Computed values

Compound & Symmetry & System & Method & Remark & Result \\
\hline
CdP2 & Pna21 & - & r2SCAN meta-GGA & - & mean linear thermal expansion at 300 K 6.7 ppm/K; mean linear thermal expansion from 300 to 1000 K 7.6 ppm/K; fully quasi harmonic thermal expansion at 300 K 6.9 ppm/K; mean Gruneisen parameter at 300 K 0.79; thermal pressure at 300 K 1.2 MPa/K; zero point swelling 0.49 % of volume \\
defect chalcopyrite magnesium gallium selenide & - & T/K = 600 & r²SCAN+rVV10 & - & frequency below which heat is carried in 100 nm grains (50%) 46 cm-1; frequency below which heat is carried in 100 nm grains (90%) 97 cm-1 \\
La2CuFeO6 & R-3 & - & r²SCAN+U & - & energy above hull 0.0 meV/atom; density 6.94 g/cm³ \\
orthorhombic RbVO2(SO4) & P2_12_12_1, #19 & - & r2SCAN meta-GGA & - & highest polar longitudinal frequency 1311 cm-1 \\
tetragonal stannic fluoride (SnF4) & I4_1/a, #88 & - & r2SCAN meta-GGA & - & mean on site force constant (Sn) 428 N/m; mean on site force constant (F) 154 N/m \\
cubic calcium nitride fluoride (Ca2NF) & Fd-3m, #227 & electron transport & r²SCAN with spin–orbit coupling & - & Seebeck coefficient at 900 K (doping 1e+18 per cm³) -554 μV/K; Seebeck coefficient at 900 K (doping 1e+19 per cm³) -357 μV/K; Seebeck coefficient at 900 K (doping 1e+20 per cm³) -176 μV/K; Seebeck coefficient at 900 K (doping 1e+21 per cm³) -93 μV/K \\
orthorhombic Ba3GeS5 & Pnma, #62 & electron transport & r²SCAN with spin–orbit coupling & - & highest power factor over relaxation time (300 K) 8.8 ×10¹⁰ W/(m K² s); highest power factor over relaxation time (600 K) 19 ×10¹⁰ W/(m K² s); highest power factor over relaxation time (900 K) 27 ×10¹⁰ W/(m K² s) \\
MgP2 & Cmce & at 600 K & r2SCAN meta-GGA & - & lattice thermal conductivity within one 100 nm grain (a) 1.8 W/(m K); lattice thermal conductivity within one 100 nm grain (b) 1.4 W/(m K); lattice thermal conductivity within one 100 nm grain (c) 1.6 W/(m K) \\
tetragonal SrIrGa6 intermetallic & P4/mmm, #123 & - & r2SCAN meta-GGA & - & phonon energy below which half of the resistivity at 77 K lies 10 meV \\
rhombohedral Rb3Sc3HfSe8 (rubidium scandium hafnium selenide) & R-3m, #166 & T/K = 600 & r²SCAN+rVV10 & - & frequency below which heat is carried (50%) 35 cm-1; frequency below which heat is carried (90%) 174 cm-1 \\
tetragonal BaAl2Te4 (barium aluminum telluride) & P4/nbm, #125 & hole transport & HSE06 with spin–orbit coupling & - & highest power factor over relaxation time (300 K) 7.3 ×10¹⁰ W/(m K² s); highest power factor over relaxation time (600 K) 19 ×10¹⁰ W/(m K² s); highest power factor over relaxation time (900 K) 27 ×10¹⁰ W/(m K² s) \\
tetragonal Zn2SiS4 & I-42m, #121 & - & r2SCAN meta-GGA & - & elastic constant (C11) 76.5 GPa; elastic constant (C12) 27.3 GPa; elastic constant (C13) 44.5 GPa; elastic constant (C33) 76.1 GPa; elastic constant (C44) 44.8 GPa; elastic constant (C66) 32.7 GPa \\
monoclinic palladium diphosphide (PdP2) & C2/c, #15 & T/K = 600 & r2SCAN meta-GGA & - & lattice thermal conductivity within one 100 nm grain (a) 7.5 W/(m K); lattice thermal conductivity within one 100 nm grain (b) 11 W/(m K); lattice thermal conductivity within one 100 nm grain (c) 11 W/(m K) \\
monoclinic Sr2Co(BO3)2 & C2/m, #12 & T/K = 600 & r²SCAN+U & - & frequency below which heat is carried in 100 nm grains (50%) 79 cm-1; frequency below which heat is carried in 100 nm grains (90%) 280 cm-1 \\
monoclinic AgIr(SO4)2 & C2/m, #12 & hole transport & r²SCAN with spin–orbit coupling & - & Seebeck coefficient at 900 K (doping 1e+18 per cm³) 796 μV/K; Seebeck coefficient at 900 K (doping 1e+19 per cm³) 598 μV/K; Seebeck coefficient at 900 K (doping 1e+20 per cm³) 399 μV/K; Seebeck coefficient at 900 K (doping 1e+21 per cm³) 195 μV/K \\
monoclinic DyP5 (dysprosium phosphide) & P2_1/m, #11 & - & r2SCAN meta-GGA & - & static dielectric constant 13.5 \\
pyrochlore lutetium dititanate & - & O 1s XPS peak, reference: IrO2, in space group 136 & r2SCAN meta-GGA & - & binding energy from the valence band top 527.86 eV; binding energy shift -2.14 eV; initial state part of the shift -3.43 eV; screening part of the shift 1.29 eV \\
tetragonal GdBi2O4I & P4/mmm, #123 & - & r2SCAN meta-GGA & - & formation energy -2.06 eV/atom \\
monoclinic CdSiAsP & Cc, #9 & - & r²SCAN with spin–orbit coupling & - & undoped carriers of each sign (900 K) 5.9e+15 per cm³ \\
orthorhombic Sr2InGaS5 (strontium indium gallium sulfide) & Cmc2_1, #36 & - & r2SCAN meta-GGA & - & highest polar longitudinal frequency 401 cm-1 \\
Mg6HfS8 & Fm-3m & electrons & r²SCAN with spin–orbit coupling & - & highest power factor over relaxation time (300 K) 26 ×10¹⁰ W/(m K² s); highest power factor over relaxation time (600 K) 44 ×10¹⁰ W/(m K² s); highest power factor over relaxation time (900 K) 53 ×10¹⁰ W/(m K² s) \\
monoclinic AuCrTe4 (gold chromium telluride) & P2/m, #10 & - & r²SCAN+rVV10 & - & mean phonon frequency 122 cm-1; Debye temperature of the mean phonon frequency 235 K; widest phonon gap 30 cm-1; zero point energy 22.8 meV/atom; isochoric specific heat at 298 K 0.190 J/(g K) \\
Ba2Ca2Bi2Se & I4/mmm & electrons & HSE06 with spin–orbit coupling & - & Seebeck coefficient at 300 K (doping 1e+18 per cm³) -333 μV/K; Seebeck coefficient at 300 K (doping 1e+19 per cm³) -154 μV/K; Seebeck coefficient at 300 K (doping 1e+20 per cm³) -54 μV/K \\
orthorhombic ZnBe2S3 (zinc beryllium sulfide) & Fdd2, #43 & - & r2SCAN meta-GGA & signs depend on the cell's orientation & piezoelectric strain coefficient (d15) 1.3 pC/N; piezoelectric strain coefficient (d24) -1.0 pC/N; piezoelectric strain coefficient (d31) 0.6 pC/N; piezoelectric strain coefficient (d32) -0.7 pC/N; piezoelectric strain coefficient (d33) 0.1 pC/N \\
β-MoB2 & R-3m & - & r2SCAN meta-GGA & - & plasma energy (a) 5.6 eV; plasma energy (c) 7.5 eV \\
cubic GdPt3 intermetallic & Pm-3m, #221 & - & DFT (PBEsol) & - & plasma energy (carriers by spin, each) 3.5 eV; states at Fermi level (carriers by spin, each) 0.38 per eV per atom; electron phonon coupling lambda (carriers by spin, each) 0.26; transport electron phonon coupling (carriers by spin, each) 0.29 \\
tetragonal HfSnO4 (hafnium tin oxide) & I4_1md, #109 & electron transport & HSE06 with spin–orbit coupling & - & Seebeck coefficient at 600 K (doping 1e+18 per cm³) -448 μV/K; Seebeck coefficient at 600 K (doping 1e+19 per cm³) -255 μV/K; Seebeck coefficient at 600 K (doping 1e+20 per cm³) -94 μV/K \\
monoclinic Mg3ZnO4 (magnesium zinc oxide) & Cm, #8 & O 1s XPS peak & HSE06 hybrid DFT & - & binding energy from the valence band top 526.67 eV \\
monoclinic K2Na2CeO4 (potassium sodium cerium oxide) & C2/m, #12 & T/K = 300 & r2SCAN meta-GGA & - & lattice thermal conductivity within one 100 nm grain (a) 2.1 W/(m K); lattice thermal conductivity within one 100 nm grain (b) 4.2 W/(m K); lattice thermal conductivity within one 100 nm grain (c) 2.2 W/(m K) \\
orthorhombic RbBe2PH2 & Cmcm, #63 & - & r2SCAN meta-GGA & without LO-TO splitting & highest zone-center phonon 1439 cm-1 \\
monoclinic nickel(II) metaphosphate (NiP2O6) & C2/c, #15 & - & r²SCAN+U & - & rms displacement along one axis at 298 K (Ni) 0.070 Å; rms displacement along one axis at 298 K (P) 0.065 Å; rms displacement along one axis at 298 K (O) 0.088 Å \\
cubic beryllium monoxide (BeO) & F-43m, #216 & hole transport & r²SCAN with spin–orbit coupling & - & Seebeck coefficient at 900 K (doping 1e+18 per cm³) 839 μV/K; Seebeck coefficient at 900 K (doping 1e+19 per cm³) 640 μV/K; Seebeck coefficient at 900 K (doping 1e+20 per cm³) 443 μV/K; Seebeck coefficient at 900 K (doping 1e+21 per cm³) 249 μV/K \\